Task: estimate the DFT-PBEsol result for Pt3Cd2Cu in P-3m1.
Answer: density of electronic states g(E) within roughly 0.2 eV on either side of the Fermi level 0.543 states/eV per atom, Voigt–Reuss–Hill shear modulus 53.01 GPa, isotropic Young's modulus in the Voigt–Reuss–Hill (VRH) scheme 145.1 GPa, C11 261.8 GPa, C12 128.1 GPa and C13 149.9 GPa

Q: What does DFT (LDA) give for MgAgZn2 intermetallic in Cmmm, No. 65?
A: The density of electronic states g(E) within roughly 0.2 eV on either side of the Fermi level is 0.294 states/eV per atom and the avg. Fermi velocity vF is 10.61 10⁵ m/s.

Q: What does rVV10+SOC give for VSn2S5Se in P3m1?
A: The density of electronic states g(E) within roughly 0.2 eV on either side of the Fermi level is 0.300 states/eV per atom, the max. atomic spin moment ms is 1.222 μ_B and the largest absolute orbital contribution to an atom's magnetic moment is 0.021 μ_B.

Q: What does DFT-HSE06 give for Sn2AsS in R-3m, No. 166 (-3.6% uniaxial strain along [11-20])?
A: The density of electronic states g(E) within roughly 0.2 eV on either side of the Fermi level is 0.396 states/eV per atom, the avg. Fermi velocity vF is 7.811 10⁵ m/s and the axial stress under uniaxial loading (tensile positive) is -1.813 GPa.

Task: estimate the DFT-r2SCAN result for rocksalt CdO (+1.2% biaxial strain in the (001) plane).
Answer: density of electronic states g(E) within roughly 0.2 eV on either side of the Fermi level 0.037 states/eV per atom, strain energy 2.402 meV/atom and mean biaxial stress (tension positive) 2.385 GPa

Task: estimate the WC result for Ta2MoVC4 (tantalum molybdenum vanadium carbide) in Pmm2, No. 25.
Answer: density of electronic states g(E) within roughly 0.2 eV on either side of the Fermi level 0.773 states/eV per atom

Task: estimate the DFT-HSE06 result for LaCoAl5 intermetallic in P4/mmm, No. 123.
Answer: density of electronic states g(E) within roughly 0.2 eV on either side of the Fermi level 0.214 states/eV per atom

Q: What does DFT-HSE06 give for ScZn2Sb (scandium zinc antimonide) in I4/mmm, No. 139 (on the lattice of ScAu2Sb)?
A: The density of electronic states g(E) within roughly 0.2 eV on either side of the Fermi level is 0.559 states/eV per atom and the avg. Fermi velocity vF is 6.928 10⁵ m/s.

Q: What does GAM give for Ta4CO in C2/m (on the lattice of Ta4CN)?
A: The density of electronic states g(E) within roughly 0.2 eV on either side of the Fermi level is 0.461 states/eV per atom.

Task: estimate the HSEsol result for CaCo2Ge2 in I4/mmm (on the lattice of BaCo2Ge2).
Answer: density of electronic states g(E) within roughly 0.2 eV on either side of the Fermi level 0.201 states/eV per atom

Q: What does HSE12+SOC give for NbZrN (niobium zirconium nitride) in P4/nmm, No. 129 (on the lattice of NbMoN)?
A: The density of electronic states g(E) within roughly 0.2 eV on either side of the Fermi level is 0.299 states/eV per atom.

Q: What does DFT (LDA) give for Nb6IrAl intermetallic in Pm-3, No. 200?
A: The density of electronic states g(E) within roughly 0.2 eV on either side of the Fermi level is 0.905 states/eV per atom.

Q: What does r2SCAN+rVV10 give for Zr3Ti3CuSe2 (zirconium titanium copper selenide) in P-62m, No. 189?
A: The density of electronic states g(E) within roughly 0.2 eV on either side of the Fermi level is 0.487 states/eV per atom.

Task: estimate the DFT-PBEsol result for Ag4LaY intermetallic in F-43m, No. 216.
Answer: density of electronic states g(E) within roughly 0.2 eV on either side of the Fermi level 1.038 states/eV per atom, Voigt–Reuss–Hill shear modulus 23.30 GPa, isotropic Young's modulus in the Voigt–Reuss–Hill (VRH) scheme 63.76 GPa, C11 114.1 GPa, C12 64.26 GPa and C44 22.28 GPa

Task: estimate the SG4 result for V2CAl in R-3m.
Answer: density of electronic states g(E) within roughly 0.2 eV on either side of the Fermi level 0.822 states/eV per atom and avg. Fermi velocity vF 2.485 10⁵ m/s

Task: estimate the DFT-r2SCAN result for ordered Mg0.5Zn1.5Ag in P6/mmm, No. 191.
Answer: density of electronic states g(E) within roughly 0.2 eV on either side of the Fermi level 0.284 states/eV per atom

Q: What does TM give for HfNb3P2 (hafnium niobium phosphide) in I4mm, No. 107?
A: The density of electronic states g(E) within roughly 0.2 eV on either side of the Fermi level is 0.580 states/eV per atom.

Task: estimate the r2SCAN+SOC result for FePt2Pd intermetallic in P4/mmm, No. 123 (remark: not the ground state).
Answer: density of electronic states g(E) within roughly 0.2 eV on either side of the Fermi level 0.712 states/eV per atom, max. atomic spin moment ms 3.297 μ_B and largest absolute orbital contribution to an atom's magnetic moment 0.050 μ_B

Q: What does PBEsol+D3 give for hcp Cd in P63/mmc, No. 194 (remark: doubtful: the k-mesh, or the interpolation on it, may be too coarse)?
A: The density of electronic states g(E) within roughly 0.2 eV on either side of the Fermi level is 0.202 states/eV per atom and the avg. Fermi velocity vF is 15.07 10⁵ m/s.

Task: estimate the DFT-PBEsol result for TaAuCuZn intermetallic in F-43m, No. 216.
Answer: density of electronic states g(E) within roughly 0.2 eV on either side of the Fermi level 0.449 states/eV per atom, avg. Fermi velocity vF 4.661 10⁵ m/s, Voigt–Reuss–Hill shear modulus 21.77 GPa, isotropic Young's modulus in the Voigt–Reuss–Hill (VRH) scheme 62.80 GPa, C11 183.0 GPa and C12 180.0 GPa

Task: estimate the HSE06+D3(BJ) result for HfTiSe2Te2 in P2/m.
Answer: density of electronic states g(E) within roughly 0.2 eV on either side of the Fermi level 0.150 states/eV per atom, Voigt–Reuss–Hill shear modulus 28.40 GPa, isotropic Young's modulus in the Voigt–Reuss–Hill (VRH) scheme 68.08 GPa and Poisson's ratio (Voigt–Reuss–Hill average) 0.199

Q: What does DFT-HSE06 give for Nb2RuCo intermetallic in P4/mmm, No. 123?
A: The density of electronic states g(E) within roughly 0.2 eV on either side of the Fermi level is 0.981 states/eV per atom and the avg. Fermi velocity vF is 4.873 10⁵ m/s.

Task: estimate the DFT-r2SCAN result for LaTaNbCu2 intermetallic in I-4m2, No. 119 (on the lattice of LaTaNbIr2).
Answer: density of electronic states g(E) within roughly 0.2 eV on either side of the Fermi level 1.287 states/eV per atom

Q: What does DFT-PBEsol give for MoWO5 (molybdenum tungsten oxide) in I4mm, No. 107?
A: The density of electronic states g(E) within roughly 0.2 eV on either side of the Fermi level is 0.399 states/eV per atom, the Voigt–Reuss–Hill shear modulus is 51.18 GPa, the isotropic Young's modulus in the Voigt–Reuss–Hill (VRH) scheme is 138.3 GPa, the C11 is 311.1 GPa, the C12 is 180.1 GPa and the C13 is 108.3 GPa.

Task: estimate the DFT-HSE06 result for Sc3Ni2Zn in P4/mmm (+2.4% biaxial strain in the (100) plane, other dimensions held).
Answer: density of electronic states g(E) within roughly 0.2 eV on either side of the Fermi level 0.538 states/eV per atom, strain energy 11.69 meV/atom and mean biaxial stress (tension positive) 4.332 GPa

Q: What does DFT-HSE06 give for ScGeSe3 in Cmc21, No. 36 (+0.5% biaxial strain in the (010) plane)?
A: The density of electronic states g(E) within roughly 0.2 eV on either side of the Fermi level is 0.189 states/eV per atom.

Q: What does SCAN give for Zr6CoSe2 in P-62m?
A: The density of electronic states g(E) within roughly 0.2 eV on either side of the Fermi level is 0.564 states/eV per atom.

Task: estimate the WC result for CaLaPdGa in F-43m.
Answer: density of electronic states g(E) within roughly 0.2 eV on either side of the Fermi level 0.758 states/eV per atom and avg. Fermi velocity vF 4.137 10⁵ m/s

Q: What does DFT-PBEsol give for AgPt5 intermetallic in C2/m, No. 12?
A: The density of electronic states g(E) within roughly 0.2 eV on either side of the Fermi level is 1.235 states/eV per atom, the Voigt–Reuss–Hill shear modulus is 72.10 GPa, the isotropic Young's modulus in the Voigt–Reuss–Hill (VRH) scheme is 197.6 GPa, the Poisson's ratio (Voigt–Reuss–Hill average) is 0.370, the polycrystalline longitudinal elastic wave velocity vl is 4.214 km s⁻¹ and the isotropic aggregate VS is 1.913 km s⁻¹.

Q: What does optB86b-vdW give for Ga2InBAs4 in R3m, No. 160?
A: The density of electronic states g(E) within roughly 0.2 eV on either side of the Fermi level is 0.037 states/eV per atom.

Task: estimate the DFT-PBEsol result for Cu4Si (copper silicide) in I4/m, No. 87 (+0.75% uniaxial strain along [001]).
Answer: density of electronic states g(E) within roughly 0.2 eV on either side of the Fermi level 0.261 states/eV per atom, strain energy 0.263 meV/atom and axial stress under uniaxial loading (tensile positive) 0.885 GPa

Q: What does MVS give for FeNbF6 in Fm-3m (+1% biaxial strain in the (001) plane, other dimensions held)?
A: The density of electronic states g(E) within roughly 0.2 eV on either side of the Fermi level is 0.613 states/eV per atom, the spin polarization around the Fermi energy is -100 % and the max. atomic spin moment ms is 3.796 μ_B.